First-principles data

Within r2SCAN meta-GGA, In3Al2As5 [C2/m] is found to have a density of electronic states g(E) within roughly 0.4 eV on either side of the Fermi level of 0.423 states/eV per atom. Within TASK, Be2SrPAs(100) [No. 107] (5.6 Å film) (remark: doubtful: the cells may differ in a second way, such as a distortion that only some of them made, so their differences needn't come from the stated change) is found to have an electron affinity of 3.08 eV. Ti4HfN4 [No. 87] was studied in r2SCAN meta-GGA, where its density of electronic states g(E) within roughly 0.4 eV on either side of the Fermi level equals 0.450 states/eV per atom. Within r2SCAN meta-GGA, Mo substituting for Mg in AlB2-type MgB2 [P6/mmm] (1 in 8) is found to have a density of electronic states g(E) within roughly 0.4 eV on either side of the Fermi level of 0.295 states/eV per atom. Within mBEEF, Ga2InBAs4(010) [No. 8] (3.9 Å film) is found to have an electron affinity of 3.98 eV. double perovskite OsFeCa2O6 was studied in r2SCAN+rVV10 (remark: doubtful: the run may have ended in a false, metastable or unconverged electronic or spin state), where its magnetic moment per atom equals 0.79 Bohr magnetons per atom. AlGa3P2As2 [No. 42] was studied in r2SCAN meta-GGA, where its arithmetic mean of the Voigt and Reuss shear moduli equals 51.30 GPa, its E_VRH equals 127.1 GPa, its ν (Hill average) equals 0.239, its theoretical Vickers hardness (H_v, empirical model) equals 7.747 GPa, its longitudinal sound speed in the polycrystalline material equals 5.879 km/s and its v_t (polycrystal) equals 3.444 km/s. Br_I in BaTeI [No. 12] (1 in 10) was studied in rev-vdW-DF2, where its calculated widest band gap in the vicinity of the Fermi level equals 0.895 eV and its calculated HOMO-LUMO gap equals 0.895 eV. Within DFT (PBEsol), the (110) surface of SrLa5In4 [P4/mmm] (11.0 Å film) is found to have a density of electronic states g(E) within roughly 0.2 eV on either side of the Fermi level of 1.180 states/eV per atom. Within PET-MAD-S 1.6 (machine-learned potential), Nb13Ti3 [No. 38] is found to have an arithmetic mean of the Voigt and Reuss shear moduli of 14.58 GPa, an E_VRH of 42.00 GPa and a ν (Hill average) of 0.440. Within TM, PdCo3(100) [No. 139] (7.2 Å film) is found to have a density of electronic states g(E) within roughly 0.2 eV on either side of the Fermi level of 0.885 states/eV per atom, a spin polarization P close to the Fermi level of -65.77 % and a largest local spin magnetic moment μ_spin of 2.021 μB. The (110) surface of PtGe2 [Pnnm] (4.2 Å film) was studied in HSEsol, where its density of electronic states g(E) within roughly 0.4 eV on either side of the Fermi level equals 0.591 states/eV per atom. Within r2SCAN meta-GGA, Hg5S2Se2Te [No. 119] is found to have an average volume per atom of 29.3 Å³/atom. Within r2SCAN meta-GGA, Va_Sn^0 in Sn3La3Ca2 [No. 193] (32-atom cell, from the pure elements) is found to have a formation energy of 3.06 eV. InPd(100) [No. 12] (17.7 Å film) was studied in r2SCAN meta-GGA, where its density of electronic states g(E) within roughly 0.2 eV on either side of the Fermi level equals 0.432 states/eV per atom. Zn3AsCl3 [No. 6] was studied in r2SCAN meta-GGA, where its unit-cell edge length a equals 6.548 Å, its cell parameter along the b axis equals 4.036 Å and its length of lattice vector c equals 6.729 Å. Within HSE06 hybrid DFT, the (100) surface of RhCoP [P4/nmm] (3.5 Å film) is found to have a magnetic moment per atom of 0.49 Bohr magnetons per atom. The (100) surface of TiTa [P4/nmm] (8.2 Å film) was studied in r2SCAN meta-GGA, where its electron work function equals 3.50 eV. Li_Cu in CuAuZr [No. 187] (1 in 12) was studied in r2SCAN meta-GGA, where its unit-cell edge length a equals 4.473 Å, its length of lattice vector c equals 2.941 Å, its mean distance between the dopant and its 11 nearest neighbours equals 2.885 Å and its relative change in mean atomic volume equals 0.258 %. Within LAK, Nb_i^0 in NbTiBa2O6 [No. 123] (30-atom cell) is found to have a density of electronic states g(E) within roughly 0.4 eV on either side of the Fermi level of 0.268 states/eV per atom. In_Ag^0 in In3Ag2RhLa3 [No. 157] (27-atom cell) was studied in SOGGA, where its density of electronic states g(E) within roughly 0.4 eV on either side of the Fermi level equals 0.854 states/eV per atom. MoWSnSe6 [No. 8] was studied in r2SCAN+D3(BJ) (remark: doubtful: the gap is so narrow that the bands may be crossed or inverted), where its calculated band gap E_g equals 0.13 eV. CuAuBa2As2 [No. 187] was studied in DFT (PBEsol), where its elastic tensor component C33 equals 76.84 GPa, its elastic tensor component C44 equals 32.05 GPa, its ν (Hill average) equals 0.264, its longitudinal sound speed in the polycrystalline material equals 3.727 km/s, its v_t (polycrystal) equals 2.109 km/s and its Debye temperature Θ_D from the average sound velocity equals 237.2 K. Within r2SCAN meta-GGA, a (110) slab of Ru2WSi (about 8 Å thick (on the ordered crystal's own axes), with Co for the outermost Ru) is found to have a density of electronic states g(E) within roughly 0.2 eV on either side of the Fermi level of 0.650 states/eV per atom. Within HSEsol, Ga2CuTi6 [No. 189] is found to have a density of electronic states g(E) within roughly 0.2 eV on either side of the Fermi level of 0.678 states/eV per atom. Within HSE12s, In2MgAs2(10-10) [No. 194] (10.5 Å film) is found to have a calculated band gap E_g of 0.00 eV. Within SevenNet-l3i5 (machine-learned potential), the (100) surface of CeCoGe [P4/nmm] (6.1 Å film) is found to have an E_surf of 0.99 J/m². Within TASK, the (010) surface of TaRhGe [Pnma] (7.7 Å film) is found to have a calculated band gap E_g of 0.00 eV. As_P (next to 3 Ru and 6 Zr) in zirconium ruthenium phosphide (ZrRuP) [No. 157] (1 in 9) was studied in r2SCAN meta-GGA, where its substitutional energy equals 0.72 eV. Ag_Pt (next to 6 Pt and 6 Rh) in Pt5Rh3 [No. 139] (1 in 20) was studied in HISS, where its density of electronic states g(E) within roughly 0.4 eV on either side of the Fermi level equals 1.016 states/eV per atom. Co_Ru in TlRuF6 [No. 148] (1 in 4) was studied in r2SCAN+rVV10 (remark: doubtful: the run may have ended in a false, metastable or unconverged electronic or spin state), where its total magnetization of the cell equals 13 μB and its largest local spin magnetic moment μ_spin equals 3.181 μB. An isolated sheet of Nb3Se2 was studied in r2SCAN meta-GGA, where its electron work function equals 4.07 eV.